Computed values

When MgMn4Sn (F-43m) is calculated with GGA-PBEsol, the volume is 13.0 Å³/atom.